Calculated properties

HISS gives Rh2CuAl8 (C2/m) a calculated band-gap energy of 0.00 eV.